Calculated properties

Sn2SSe (Fd-3m, cubic)
functional: revPBE
energy per atom referenced to the R-3m atomic arrangement: -0.009 meV/atom